First-principles data

Compound, Symmetry, System, Theory, Vacuum work function [eV]
Ag4Al3, -, "(100) film, about 11 Å thick ({211} on the underlying cubic axes), with Cu for the outermost Ag", PBEsol, 4.56
rhodium silicide (Rh5Si3), Pbam, "(010) surface, d_slab = 15.2 Å", OFR2, 4.32
Au-Cu-Zn compound AuCu2Zn, Pmm2, "(110) surface, d_slab = 8.7 Å", vdW-DF-C09, 4.77
Nb2In5, P4/mbm, "(100) surface, 5.0 Å film", PBEsol, 4.46
Ag-Cu-Zn compound AgCu4Zn5, P4/mmm, "(110) surface, d_slab = 8.1 Å", HSE06, 4.42
Ta-W-Mo compound Ta3WMo, C2/m, "(010) surface, d_slab = 6.8 Å", vdW-DF2, 4.93
Hf-Zn compound Hf3Zn2, P4/mmm, "(110) surface, d_slab = 6.8 Å", WC, 3.67
cobalt aluminum germanide (Co6Al5Ge), Cmmm, "(010) surface, d_slab = 12.0 Å", PBEsol, 4.89
La-Co-Ag compound La2CoAg, P2_1/m, "(010) surface, d_slab = 11.1 Å", LDA, 2.94
Mg-Fe-Ga compound Mg2FeGa3, Cmcm, "(110) surface, d_slab = 9.0 Å", HSE06, 3.78
manganese aluminum silicide (Mn2AlSi), -, "(100)-oriented slab, thickness t ≈ 8 Å (ordered-cell indices), Ga substitution at the outermost Al sites", PBEsol, 4.63
La-Pd-Al compound LaPd5Al2, I4/mmm, "(100) surface, d_slab = 10.4 Å", HSE06, 4.06